DFT results

According to PBEsol + non-self-consistent spin-orbit coupling on rescaled r2SCAN geometries, a free-standing (100) slab, 0.73 nm thick, of PtAl [#198] (6-atomic-layer slab, both surfaces Al/Pt-terminated and cut 0.92 Å above the next Al/Pt layer, ordered H adlayer on the top surface at 4.2 atoms/nm²) has a density of states at the Fermi level (per atom of the conductor) of 0.285 states/(eV atom). At the RPBE on rescaled r2SCAN geometries level, a free-standing (100) slab, 0.72 nm thick, of Ta2Si (ditantalum silicide) [#140] (atomic layers: 7, termination: Si on both faces) shows a density of states at the Fermi level of 0.740 states/(eV atom). According to RPBE on rescaled r2SCAN geometries, a free-standing (110) slab, 2.9 nm thick, of Mo (molybdenum) [#229] (13 atomic planes, ordered array of 7.1 F adatoms per nm² on the upper surface) has a density of states at the Fermi level (per atom of the conductor) of 0.666 states/(eV atom). According to PBEsol on rescaled r2SCAN geometries, an isolated [10-10] nanowire with a diameter of 1.05 nm, made of Re (rhenium) [#194] (28-atom repeat unit) (remark: functionals differ widely on its moments) has a density of states at the Fermi level of 1.18 states/(eV atom). At the PBEsol on rescaled r2SCAN geometries level, an isolated [100] nanowire with a diameter of 1.86 nm, made of TaAs (tantalum arsenide) [#109] (54 atoms per unit cell, composition Ta27As27) (remark: partly reconstructed from the ideal cut) shows a density of states at the Fermi level of 0.531 states/(eV atom). At the r²SCAN level, a free-standing (110) slab, 4.94 nm thick, of W (tungsten) [#229] (22-atomic-layer-thick film) shows a density of states at the Fermi level of 0.420 states/(eV atom). According to RPBE on rescaled r2SCAN geometries, an isolated [100] nanowire with a diameter of 0.63 nm, made of Ru2Al3 [#139] (7 atoms per unit cell, composition Al4Ru3) (remark: its moments gain little, and may vanish with more k-points) has a density of states at the Fermi level of 1.02 states/(eV atom). At the PBEsol level, Re randomly substituted for Al in Al (aluminum) [#225] (2.9 defects per 100 lattice sites) shows a density of states at the Fermi level of 0.39 states/(eV atom). At the r²SCAN level, an isolated [110] nanowire with a diameter of 0.79 nm, made of Al3Zr (zirconium trialuminide) [#139] (D0₂₃-type, 16 atoms per period along the axis, Al12Zr4) (remark: magnetic here, unlike the bulk, perhaps spuriously; another spin state competes) shows a density of states at the Fermi level of 0.443 states/(eV atom). At the r²SCAN level, a free-standing (111) slab, 1.85 nm thick, of ScAl [#221] (atomic layers: 19, termination: Al on both faces) shows a density of states at the Fermi level of 0.440 states/(eV atom). According to r²SCAN, a free-standing 1.86 nm diameter [2-1-10] nanowire of WC [P-6m2] (76 atoms per repeat, as W38C38) (remark: magnetic here, unlike the bulk, perhaps spuriously) has a density of states at the Fermi level of 0.286 states/(eV atom). According to PBEsol on rescaled r2SCAN geometries, a free-standing (100) slab, 0.74 nm thick, of Ni2Si (dinickel silicide) [#62] (18-atomic-layer slab with two Ni-terminated surfaces, each cleaved 0.63 Å above the underlying Ni layer) has a density of states at the Fermi level of 0.620 states/(eV atom). According to PBEsol, randomly placed Al atoms on Si sites in NiSi2 [Fm-3m] (2.9 per 100 lattice sites, or 4% of the Si sites) has a density of states at the Fermi level of 0.26 states/(eV atom). At the PBEsol on rescaled r2SCAN geometries level, an isolated [100] nanowire with a diameter of 2.03 nm, made of TiSi2 (titanium disilicide) [#70] (axes chosen so that a < b < c, 111-atom Ti37Si74 repeat unit) shows a density of states at the Fermi level of 0.509 states/(eV atom). According to LDA on PBEsol geometries, W randomly substituted for Ir in Ir (iridium) [#225] (2.9 defects per 100 lattice sites) has a density of states at the Fermi level of 0.87 states/(eV atom). At the r2SCAN on PBEsol geometries level, W randomly substituted for Al in NiAl (nickel monoaluminide) [#221] (11.8 defects per 100 lattice sites, i.e. 24% of the Al sublattice) shows a density of states at the Fermi level of 0.54 states/(eV atom).